formula  symmetry  system  functional  remark  result  experiment
Zr3Hf  P6_3/mmc, No. 194  -  PBEsol  -  cell volume per atom 22.2 A^3/atom  -
GaIn3Se4  I-42m, No. 121  -  PET-OMAD-S (machine-learned potential)  -  cell volume per atom 25.5 A^3/atom  -
Si4Ge3C  P-43m, No. 215  -  PBEsol  -  density of states within about 0.4 eV of the Fermi energy 0.111 states/eV per atom; VRH shear modulus G 61.27 GPa; E_VRH 151.3 GPa; E_mix (ref. SiGe and SiC, both F-43m) 274.9 meV/atom; polycrystalline Poisson's ratio ν (Hill average) 0.234; Vickers hardness (empirical model) 9.252 GPa  -
Cd2HgSeTe2  P3m1  -  PET-MAD-S 1.6 (machine-learned potential)  -  VRH shear modulus G 11.89 GPa; E_VRH 32.50 GPa; elastic constant C11 60.72 GPa; elastic constant C12 31.78 GPa; elastic constant C13 28.87 GPa; elastic constant C33 66.83 GPa  -
NbTaTiC3  P3m1, No. 156  neutral Nb on the Ti site, calculated in a cell of 24 atoms  optB86b-vdW  -  density of states within about 0.4 eV of the Fermi energy 0.345 states/eV per atom  -
(11-20)-oriented Ga2In3AsSb4 surface  R3m, No. 160  t_film = 9.0 Å  PET-OMat-S (machine-learned potential)  -  specific surface energy 0.37 J m⁻²  -
Ti4HfN5  I4/m, No. 87  -  PET-OMat-S (machine-learned potential)  -  elastic constant C44 128.4 GPa; polycrystalline Poisson's ratio ν (Hill average) 0.266; longitudinal sound velocity vl (polycrystalline) 7.962 km s⁻¹; isotropic aggregate VS 4.493 km s⁻¹; Debye temperature derived from elastic moduli 688.4 K  -
Ge2NPO  Cc  -  AM05  -  theoretical energy band gap 2.15 eV  -
SnNbSe3S  Pm, No. 6  -  PBE+D3(BJ)  -  average nearest-neighbor distance around S (CN = 3) 2.554 Å; average nearest-neighbor distance around Se (CN = 3) 2.687 Å  -
CGSe  P3m1, No. 156  Sn substitutional on Ga, sublattice concentration 1/9  PW91  -  density of states within about 0.4 eV of the Fermi energy 0.144 states/eV per atom  -
BiGaSr5BaO2  P4/mmm, No. 123  -  PBE  doubtful: the cell and its end members may not have kept one structure  E_mix (ref. Ba6GaBiO2 and Sr6GaBiO2, both P4/mmm) 12.88 meV/atom  -
YAlO3  R32  neutral H interstitial, 40-atom cell  PBEsol  -  net spin magnetic moment per cell 1 Bohr magnetons; maximum atom-resolved spin moment 0.270 Bohr magnetons  -
MnCs2S2  Ibam, No. 72  P substitutional on S, 12.5% P-doped  LDA  -  net spin magnetic moment per cell 19 Bohr magnetons; maximum atom-resolved spin moment 4.556 Bohr magnetons  -
HfSnO4  Cmmm  (100) surface, 13.4 Å film  SevenNet-l3i5 (machine-learned potential)  -  specific surface energy 0.86 J m⁻²  -
SnZrSe4  P2/m, No. 10  -  PBE+D3(BJ)  -  cell volume per atom 25.0 A^3/atom  -
C15 V2Zr  -  neutral vanadium on the Zr site, 24-atom simulation cell, V-rich chemical potentials  SevenNet-0 (machine-learned potential)  -  formation energy E_f 0.55 eV  -
AgKBr2  P-3m1, No. 164  -  r2SCAN  -  cell volume per atom 29.3 A^3/atom  -
Nb2CN  R-3m, No. 166  neutral Nb vacancy, 28-atom cell, chemical potentials of the pure elements  LDA  -  formation energy E_f 3.01 eV  -
NaNO2  Imm2  (110) surface, 11.9 Å film  PBE  -  ionization potential (IP) 5.61 eV  -
Ga2Au4Li8AsP  Pm, No. 6  -  PBE  doubtful: it includes the strain energy of another functional's geometry  E_mix (ref. Li4Au2GaAs and Li4Au2GaP, both R3m) 0.594 meV/atom  -
magnesium orthotellurate  R-3, No. 148  N substitutional on O (site 1 of 2), sublattice concentration 1/24  r2SCAN  -  net spin magnetic moment per cell 1 Bohr magnetons; maximum atom-resolved spin moment 0.619 Bohr magnetons  -
In5PAs4  R3m, No. 160  -  r2SCAN  -  cell volume per atom 27.9 A^3/atom  -
(1 1 0)-oriented cubic gallium monoarsenide surface  -  t_film = 12.2 Å  PBE  -  ionization potential (IP) 4.92 eV  ionisation energy = 5.47 eV (single crystal, (110) face, cleaved surface, photoelectric yield spectra)
wurtzite SiGe  P63mc  (10-10) surface, 13.5 Å film, hydrogen-capped  PBE  -  ionization potential (IP) 4.33 eV  -
(0 1 0)-oriented Ga4InP3As2 surface  Cm, No. 8  t_film = 4.0 Å  HSE06@PBE  -  theoretical energy band gap 2.39 eV  -
B8As3PSb4  I-4m2, No. 119  -  HSE06@PBE  -  theoretical energy band gap 1.35 eV  -
(0 0 1)-oriented Ti3CN2 surface  Immm, No. 71  t_film = 9.0 Å  PBEsol  -  electron work function 3.09 eV  -
Ni  Fm-3m  Zn substituting for Ni, 1 in 27  r2SCAN  -  density of states within about 0.4 eV of the Fermi energy 1.155 states/eV per atom; spin polarisation near the Fermi level -71.28 %; net spin magnetic moment per cell 17.27 Bohr magnetons; maximum atom-resolved spin moment 0.773 Bohr magnetons  -
(0 0 1)-oriented Ruddlesden-Popper distrontium titanate surface  -  t_film = 12.5 Å  WC  -  electron affinity χ 1.61 eV  -
Hf2N2IBr  -  S substituting for Br in a sheet, 1 in 4  PBE  doubtful  electron work function 6.40 eV  -
(1 0 0)-oriented Pd2LaSb2 surface  P4/nmm, No. 129  t_film = 6.9 Å  r2SCAN  doubtful  density of states within about 0.2 eV of the Fermi energy 0.473 states/eV per atom  -
TaNbAsP  Imm2  -  r2SCAN  doubtful: it includes the strain energy of another functional's geometry  formation energy from the elements -0.89 eV/atom  -